DFT-LDA predicts that orthorhombic AgCuO (space group No. 63) has a volume of 13 Å³/atom.